{"formula": "initially bare Mo(110), then modified (added F: 21.5 per nm²)", "case": "recoil ejection of F from the surface, kick along the outward normal to the F atom, which has 1 F-Mo bond to the surface and is outermost, 0.84 nm² cell at 0 K, one trajectory after a recoil of 5.745 eV", "xc": "r2SCAN molecular dynamics", "restoring force on F at 7.48 fs [eV/Å]": 4.18, "restoring force on F at 17.17 fs [eV/Å]": 2.73, "restoring force on F at 30.45 fs [eV/Å]": 1.09, "restoring force on F at 44.56 fs [eV/Å]": 0.30}
{"formula": "initially clean MgO(100) in which O is replaced by 2 F, 2.8 per square nanometre", "case": "recoil ejection of F from the surface, kick along the outward normal to the F atom, which has 4 F-Mg bonds to the surface and lies 2.01 Å below the highest atom, 1.41 nm² cell at 0 K, one trajectory after a recoil of 17.41 eV", "xc": "r2SCAN molecular dynamics", "restoring force on F at 37.01 fs [eV/Å]": 1.57, "restoring force on F at 44.47 fs [eV/Å]": 1.19, "restoring force on F at 53.44 fs [eV/Å]": 0.63, "restoring force on F at 61.58 fs [eV/Å]": 0.44}